Task: estimate the PBE+D3 result for P2Se5 (P21/c, no. 14).
Answer: theoretical electronic band gap 0.90 eV